V2H (C222) by LDA → average volume per atom 9 Å3/atom
Sn5SSe3Te (R3m) by r2SCAN → average volume per atom 28 Å3/atom
ZnInGaS4 (I-4) by r2SCAN → average volume per atom 22 Å3/atom
Cu2HgBrCl2I (P1), under biaxial strain of +0.8% in the (001) plane by HSE06 → average volume per atom 29 Å3/atom
ordered Mo0.5W1.5N (Pmm2) by HSE06 → average volume per atom 12 Å3/atom
NiPtCu8 (P4/m), under biaxial strain of +1.6% in the (001) plane by PET-MAD-S 1.6 (machine-learned potential) → average volume per atom 12 Å3/atom
ScCo2Pb (Fm-3m) by LDA → average volume per atom 15 Å3/atom
K2HfH6 (P-62m), +1.5% biaxial strain in the (0001) plane by PBEsol → average volume per atom 13 Å3/atom
SbScSe2Te (Cm) by HSE06+D3(BJ) → average volume per atom 26 Å3/atom
NiTiAl2 (P3m1) by SevenNet-l3i5 (machine-learned potential) → average volume per atom 15 Å3/atom
Cu2HgSiSeS3 (Cm) by PET-MAD-S 1.6 (machine-learned potential) → average volume per atom 20 Å3/atom
Cd2Mg3ZnSe6 (P1) by vdW-DF-cx → average volume per atom 27 Å3/atom